1. wurtzite-type AlN with beryllium substituted on 8.33% and hafnium on 8.33% of the cation sites, stress-free, one quasi-random Al40Be4Hf4N48 cell, single domain: HSE06 hybrid DFT (remark: the same calculation in r2SCAN+rVV10 missed its lab check) piezo coefficient d33 8.1 pm/V, piezo coefficient d31 -3.3 pm/V, piezo coefficient d15 -2.4 pm/V, d33,f piezo coefficient of a clamped thin film (c-axis direction) 5.45 pm/V
2. Pca2₁ ZrO2 with 3.12% Ta on cation sites and 1.56% N on anion sites, stress-free, one quasi-random Zr31TaO63N cell, single domain, axis 1 the long one and 3 along the polarization as counted from fluorite: HSE06 hybrid DFT (remark: not checked against measurements) piezo coefficient d33 -1.5 pm/V, piezo coefficient d31 -4.9 pm/V, piezo coefficient d32 -2.5 pm/V, piezo coefficient d15 -4.4 pm/V, piezo coefficient d24 7.4 pm/V, d33,f piezo coefficient of a clamped thin film (c-axis direction) -3.51 pm/V
3. Hf0.5Zr0.5O2, polar orthorhombic Pca21 structure, O sublattice 3.12% vacant with no charge compensation, stress-free, one quasi-random Hf16Zr16O62 cell, single domain, axis 1 the long one and 3 along the polarization as counted from fluorite: HSE06 hybrid DFT (remark: not checked against measurements) piezo coefficient d33 -2.8 pm/V, piezo coefficient d31 -3.1 pm/V, piezo coefficient d32 -1.9 pm/V, piezo coefficient d15 -3.1 pm/V, piezo coefficient d24 6.2 pm/V, d33,f piezo coefficient of a clamped thin film (c-axis direction) -4.29 pm/V
4. polar orthorhombic HfO2 (space group Pca2_1) with 6.25% of the cations replaced by Al and 6.25% by Ta, stress-free, one quasi-random Hf28Al2Ta2O64 cell, single domain, axis 1 the long one and 3 along the polarization as counted from fluorite: r²SCAN+rVV10 (remark: not checked against measurements) piezo coefficient d33 -2.0 pm/V, piezo coefficient d31 -5.6 pm/V, piezo coefficient d32 -1.7 pm/V, piezo coefficient d15 -4.8 pm/V, piezo coefficient d24 7.3 pm/V, d33,f piezo coefficient of a clamped thin film (c-axis direction) -3.88 pm/V
5. wurtzite Al0.75Sc0.25N with C on 4.17% of the anion sites and O on 4.17% of the anion sites, stress-free, one quasi-random Al36Sc12C2N44O2 cell, single domain: HSE06 hybrid DFT (remark: the same calculation in r2SCAN+rVV10 missed its lab check) piezo coefficient d33 17.5 pm/V, piezo coefficient d31 -6.2 pm/V, piezo coefficient d15 -2.2 pm/V, d33,f piezo coefficient of a clamped thin film (c-axis direction) 10.80 pm/V
6. wurtzite-type Al0.75Sc0.25N with calcium substituted on 8.33% and zirconium on 8.33% of the cation sites, stress-free, one quasi-random Al28Sc12Zr4Ca4N48 cell, single domain: r2SCAN meta-GGA (remark: the same calculation in r2SCAN+rVV10 missed its lab check) piezo coefficient d33 25.8 pm/V, piezo coefficient d31 -9.5 pm/V, piezo coefficient d15 -2.9 pm/V, d33,f piezo coefficient of a clamped thin film (c-axis direction) 13.20 pm/V
7. wurtzite AlN with 8.33% Y on the cation sublattice, the Y atoms occupying only every other basal plane, stress-free, Al44Y4N48 cell, single domain: DFT-LDA (remark: the same calculation in r2SCAN+rVV10 missed its lab check) piezo coefficient d33 7.7 pm/V, piezo coefficient d31 -3.2 pm/V, piezo coefficient d15 -4.0 pm/V, d33,f piezo coefficient of a clamped thin film (c-axis direction) 5.36 pm/V
8. polar orthorhombic (Pca2_1) HfO2, Sn on 3.12% of cation sites, uncompensated O vacancies on 3.12% of O sites, stress-free, one quasi-random Hf31SnO62 cell, single domain, axis 1 the long one and 3 along the polarization as counted from fluorite: r²SCAN+rVV10 (remark: not checked against measurements) piezo coefficient d33 -1.7 pm/V, piezo coefficient d31 -2.9 pm/V, piezo coefficient d32 -2.5 pm/V, piezo coefficient d15 -2.7 pm/V, piezo coefficient d24 6.1 pm/V, d33,f piezo coefficient of a clamped thin film (c-axis direction) -3.32 pm/V
9. vacancy-compensated Mn-doped Pca2₁ Hf0.5Zr0.5O2, Mn on 3.12% of cation sites and vacancies on 1.56% of O sites, stress-free, one quasi-random Zr16Hf15MnO63 cell, single domain, axis 1 the long one and 3 along the polarization as counted from fluorite: HSE06 hybrid DFT (remark: not checked against measurements) piezo coefficient d33 -1.3 pm/V, piezo coefficient d31 -3.7 pm/V, piezo coefficient d32 -2.2 pm/V, piezo coefficient d15 -3.5 pm/V, piezo coefficient d24 6.5 pm/V, d33,f piezo coefficient of a clamped thin film (c-axis direction) -2.93 pm/V
10. polar orthorhombic ZrO2 (space group Pca2_1) with 3.12% of the cations replaced by Y and 3.12% by Ta, stress-free, one quasi-random Zr30YTaO64 cell, single domain, axis 1 the long one and 3 along the polarization as counted from fluorite: GGA-PBEsol (remark: not checked against measurements) piezo coefficient d33 -2.6 pm/V, piezo coefficient d31 -2.6 pm/V, piezo coefficient d32 -2.9 pm/V, piezo coefficient d15 -3.1 pm/V, piezo coefficient d24 9.8 pm/V, d33,f piezo coefficient of a clamped thin film (c-axis direction) -4.39 pm/V
11. wurtzite GaN doped with 41.7% Er on the cation sites, stress-free, one quasi-random Ga28Er20N48 cell, single domain: r²SCAN+rVV10 (remark: this method missed its lab check) piezo coefficient d33 21.7 pm/V, piezo coefficient d31 -9.2 pm/V, piezo coefficient d15 -5.3 pm/V, d33,f piezo coefficient of a clamped thin film (c-axis direction) 10.11 pm/V
12. wurtzite Ga0.75Sc0.25N doped with 8.33% Lu on the cation sites, stress-free, one quasi-random Ga32Sc12Lu4N48 cell, single domain: DFT-LDA (remark: the same calculation in r2SCAN+rVV10 missed its lab check) piezo coefficient d33 15.8 pm/V, piezo coefficient d31 -6.0 pm/V, piezo coefficient d15 -3.7 pm/V, d33,f piezo coefficient of a clamped thin film (c-axis direction) 8.92 pm/V